Computed values

With vdW-DF-C09, we obtain for a sheet of ReAg2Cl6 [R-3] (1 layer) a maximum site-projected spin moment of 2.124 μB.
With RPBE, we obtain for the (11-20) surface of GaAlNP [P3m1] (8.9 Å film) an electron affinity χ of 4.24 eV.
Calculations on Ge3SSeTe (11-20) [No. 156] (9.9 Å film) with GGA-PBEsol yield an ionisation energy of 4.74 eV.
When C (R-3m) is measured, a = 2.461, c = 10.061 Å (graphite β, rhombohedral, hexagonal axes). Calculations on rhombohedral graphite (C) with rev-vdW-DF2 yield a unit-cell edge length a of 2.466 Å and a lattice parameter c of 9.980 Å.
With GGA-PBE, we obtain for PtNiSi2 (010) [No. 26] (17.6 Å film) an average nearest-neighbour interatomic distance of 2.338 Å, a slab thickness between the outermost nuclei of 16.28 Å and a minimum nearest-neighbour distance of 2.287 Å.
Calculations on NaSnSb [P63mc] with r²SCAN yield a unit-cell edge length a of 4.319 Å and a lattice parameter c of 11.82 Å.
Calculations on Cd2PCl (11-20) [No. 160] (10.8 Å film) with BLYP yield an electron affinity χ of 3.87 eV.
Calculations on the (11-20) surface of Al4P3As [R3m] (9.8 Å film) with r²SCAN yield a calculated direct band gap of 1.422 eV.
Calculations on cadmium on the indium site (Cd(In)) in InGa3Se3S [No. 156] (under +2% of biaxial strain in the (0001) plane (on the ordered crystal's own axes), 1 in 4) with PET-OMat-S+D3(BJ) (machine-learned potential) yield a substitution energy of 0.77 eV.
Calculations on germanium on the antimony site (Ge(Sb)) in In2AlAs2Sb [No. 156] (1 in 4) with HSEsol yield a calculated HOMO-LUMO gap of 0.000 eV.
Calculations on rock-salt ZrN (001) [No. 225] (9.1 Å film) with optB88-vdW (remark: doubtful: it includes the strain energy of another functional's geometry) yield a surface energy of 1.72 J m-2.
With GGA-PBEsol, we obtain for Zn6Se2STe3 [No. 157] an effective mass of electrons of 0.10 mₑ.
Calculations on a freestanding sheet of ordered InSe0.5S0.5 [No. 164] (3 layers) with PBE+D3(BJ) (remark: doubtful) yield an ionisation energy of 5.64 eV.
With GGA-PBE, we obtain for a neutral sodium-on-yttrium antisite defect (Na(Y)) in NaYS2 [No. 166] (28-atom cell) (remark: doubtful: the moment doesn't fit the electron count, so bands are partly filled on this k-mesh) a net magnetic moment of the simulation cell (spin only) of 0.704 μB and a maximum site-projected spin moment of 0.041 μB.
With PBE+D3(BJ), we obtain for bismuth on the platinum site (Bi(Pt)) in PtSSe [No. 164] (1 in 8) a substitution energy of 1.16 eV.
Calculations on PtPdSi2 (100) [No. 31] (7.1 Å film) with GGA-PBEsol yield a surface energy of 1.68 J m-2.
With vdW-DF2, we obtain for a neutral Hf interstitial in HfTe2 [P-3m1] (under +1.2% of biaxial strain in the (0001) plane, 27-atom cell, Te-rich) (remark: doubtful: it includes the strain energy of another functional's geometry) an energy of formation of 3.42 eV.
With LDA, we obtain for In2AlNP2 [P3m1] a calculated HOMO-LUMO gap of 0.000 eV.
With GGA-PBE, we obtain for the (110) surface of TlBi [F-43m] (5.0 Å film) a calculated band gap of 0.38 eV.
Calculations on a freestanding sheet of NbSSe [No. 186] (2 layers) with PW91 yield a calculated band gap of 0.00 eV.
With WC, we obtain for PdNiSi2 [P21] a calculated band gap of 0.00 eV.
Calculations on CsRbPdBrCl5 [Imm2] with PET-OMAD-S+D3(BJ) (machine-learned potential) yield a modulus of rigidity (Hill average) of 10.24 GPa, a VRH Young's modulus of 25.66 GPa, a frequency of the highest optical mode at Γ in the computed cell of 339.7 cm^-1, an alloy formation enthalpy from the F-43m parent compounds CsRbPdCl6 and CsRbPdBr6 of 2.356 meV atom⁻¹, a Poisson's ratio (Hill) of 0.253 and a polycrystalline longitudinal sound velocity of 2.747 km/s.
With GGA-PBEsol, we obtain for LuSc2N3 [No. 164] a unit-cell edge length a of 3.219 Å and a lattice parameter c of 7.878 Å.
Calculations on a freestanding sheet of ordered InTe0.5S0.5 with r²SCAN (remark: doubtful: it includes the strain energy of another functional's geometry) yield a ΔE_mix vs. isostructural 2D InTe and 2D InS of 13.25 meV atom⁻¹.